We ran DFT (r2SCAN) on ruthenium (Fm3̄m) (uniaxial tension along [100] superimposed on a constant hydrostatic pressure of 8 GPa, other stress components relaxed, stress and strain relative to the hydrostatic state) (remark: past the first instability in r2SCAN) and found that its shortest interatomic distance d(Ru–Ru) at the highest stress for pairs that were neighbours before straining is 2.51 Å and its d_max(Ru–Ru) at peak stress over the neighbour pairs of the undeformed lattice is 2.94 Å.